Simulation summary

[r2SCAN] MgPt6Al in P4/mmm: heat of formation = -0.7 eV atom⁻¹
[r2SCAN] monoclinic Fe₂Sc₂Ge₂C in C2/m, No. 12: heat of formation = -0.5 eV atom⁻¹
[r2SCAN] Ca2AgZnF8 in P-1: heat of formation = -3.1 eV atom⁻¹
[r2SCAN] orthorhombic AuRhTa₂ in Pmmm, No. 47: heat of formation = -0.3 eV atom⁻¹
[r2SCAN] monoclinic CsO₈ in C2/m, No. 12: heat of formation = -0.4 eV atom⁻¹
[r2SCAN+U+rVV10] trigonal Mo₃CsBr₃Cl₄ in P3̄1c, No. 163: heat of formation = -1.0 eV atom⁻¹
[r2SCAN] monoclinic K₃Sb₂N₂O₆F₇ in C2/m, No. 12: heat of formation = -1.9 eV atom⁻¹
[r2SCAN] tetragonal Ga₈FeY₂ in P4/mmm, No. 123: heat of formation = -0.4 eV atom⁻¹
[r2SCAN] orthorhombic Rh₂ScSi in Cmcm, No. 63: heat of formation = -1.0 eV atom⁻¹
[r2SCAN+rVV10] CsRb2KI4 in P2/m: heat of formation = -1.7 eV atom⁻¹
[r2SCAN+rVV10] tetragonal In₄Cd₃Cl₁₀ in I4/mmm, No. 139: heat of formation = -1.2 eV atom⁻¹
[r2SCAN] orthorhombic Mo₄VNb₃ in Pmmm, No. 47: heat of formation = -0.1 eV atom⁻¹
[r2SCAN] hexagonal CmF₃ in P6₃/mmc, No. 194: heat of formation = -4.2 eV atom⁻¹
[r2SCAN+rVV10] rhombohedral GdFrS₂ in R3̄m, No. 166: heat of formation = -2.1 eV atom⁻¹
[r2SCAN] orthorhombic Pd₈V₂Si in Immm, No. 71: heat of formation = -0.3 eV atom⁻¹
[r2SCAN] triclinic Sn₄Li₆O₁₁ in P1̄, No. 2: heat of formation = -2.0 eV atom⁻¹